Calculated properties

Within harmonic transition-state theory on rev-vdW-DF2, the dissociation of adsorbed SiCl₂ into adsorbed SiCl and Cl on CO-precovered Rh(111) (7.9 CO per nm²) (slab cell with a surface area of 1.01 nm²) (remark: this method missed its lab check on clean surfaces' barriers) is found to have a log10 of the forward rate constant in s⁻¹ at 200 °C of 8.3, a log10 of the forward rate constant in s⁻¹ at 300 °C of 9.1, a log10 of the forward rate constant in s⁻¹ at 400 °C of 9.7 and a base-10 logarithm of the per-site reverse rate constant in s⁻¹ at 300 °C and unit coverages of 9.0. the reaction BHCl2* → BCl2* + H* on Ru(0001) was studied in harmonic transition-state theory on rev-vdW-DF2 (remark: this method missed its lab check on barriers), where its log10 of the forward rate constant in s⁻¹ at 200 °C equals 12.3, its log10 of the forward rate constant in s⁻¹ at 300 °C equals 12.5, its log10 of the forward rate constant in s⁻¹ at 400 °C equals 12.7, its base-10 logarithm of the per-site reverse rate constant in s⁻¹ at 300 °C and unit coverages equals 12.1 and its reactive sticking coefficient at 300 °C (log10) equals 0.0.